Calculated properties

| formula | case | functional | remark | result |
|---|---|---|---|---|
| (2×2)-O/Ru(0001) (0.25 ML, hcp hollow) | surface Ru atom (bonded to 9 Ru, and to N of the adsorbate; 1.2 Å below the adsorbate-free surface's top heavy atom) beside intact adsorbed N2, coverage 0.99 per nm² | r²SCAN ΔSCF on r²SCAN+rVV10 geometries | - | EB(Ru 3d5/2) (EF = 0, calibrated to one experimental line) 279.76 eV; binding energy offset of the ruthenium 3d5/2 photoemission peak from the substrate's own peak -0.24 eV; initial-state term of ΔEB(Ru 3d5/2) relative to the substrate line -0.30 eV; screening component of the substrate-referenced ruthenium 3d5/2 binding-energy shift 0.06 eV |
| bare, unpassivated (110) RuAl | surface Ru atom (bonded to 6 Al and 4 Ru, and to C of the adsorbate; 0.1 Å above the adsorbate-free surface's top heavy atom; one of 2 alike) beside intact adsorbed CoCp(CO)2, coverage 1.00 per nm² | RPBE ΔSCF on r²SCAN+rVV10 geometries | its lab check passed, but had no case like this; its calibration, in a metal, may not carry over | EB(Ru 3d5/2) (EF = 0, calibrated to one experimental line) 279.12 eV |
| (101)-oriented α-cristobalite SiO2 with a single-silanol surface concentration of 4.9 × 10¹⁴ cm⁻² | Ru atom (in C5H5Ru; bonded to 5 C, and to 2 O of the surface) of the adsorbed product of the step O-H* + RuCp2 → O-Ru(C5H5)* + CpH, coverage 0.61 per nm² | HSE06 ΔSCF on r²SCAN+rVV10 geometries | its lab check passed, but had no case like this; its calibration, in a metal, may not carry over; the product may have lower forms; less sure for a transition metal in a compound | binding energy Eb of the ruthenium 3d5/2 level with respect to the vacuum level of the surface without adsorbates (calibrated to one measured line) 286.51 eV |
| Mo(110) surface with a 1/2 ML (2×1) oxygen overlayer in threefold sites | Ru atom (bonded to 8 C) of intact adsorbed RuCpEt(CO)2, coverage 0.89 per nm² | PBEsol ΔSCF on r²SCAN+rVV10 geometries | its lab check passed, but had no case like this; its calibration, in a metal, may not carry over; less sure for a transition metal in a compound | EB(Ru 3d5/2) (EF = 0, calibrated to one experimental line) 280.50 eV |
| hydroxylated α-Al2O3(0001) surface with 15.3 bridging OH groups per nm² | Ru atom (in C8H10O2Ru; bonded to 6 C, and to O of the surface) of the adsorbed product of the step Ru(dmbd)(CO)3 → Ru(dmbd)(CO)2* + CO (dmbd = 2,3-dimethylbutadiene), coverage 0.73 per nm² | PBEsol ΔSCF on r²SCAN+rVV10 geometries | its lab check passed, but had no case like this; its calibration, in a metal, may not carry over; the product may have lower forms; less sure for a transition metal in a compound | binding energy Eb of the ruthenium 3d5/2 level with respect to the vacuum level of the surface without adsorbates (calibrated to one measured line) 285.63 eV |
| hydroxylated monoclinic ZrO2(-111), with 4.5 bridging OH per nm² | Ru atom (bonded to 4 O, and to 2 O of the surface) of intact adsorbed RuO4, coverage 0.75 per nm² | r²SCAN ΔSCF on r²SCAN+rVV10 geometries | its lab check passed, but had no case like this; its calibration, in a metal, may not carry over; a bond of the surface opens; less sure, as electrons probably drifted into a level that the hole pulls down; functionals disagree widely; less sure for a transition metal in a compound | binding energy Eb of the ruthenium 3d5/2 level with respect to the vacuum level of the surface without adsorbates (calibrated to one measured line) 291.98 eV |
| adsorbate-free Ir(111) | Ru atom (in C5H5Ru; bonded to 5 C, and to 3 Ir of the surface) of the adsorbed product of the step RuCp2 → Ru(C5H5)* + C5H5*, coverage 0.98 per nm² | PBEsol ΔSCF on r²SCAN+rVV10 geometries | its lab check passed, but had no case like this; its calibration, in a metal, may not carry over; the product may have lower forms; less sure for a transition metal in a compound | EB(Ru 3d5/2) (EF = 0, calibrated to one experimental line) 279.69 eV |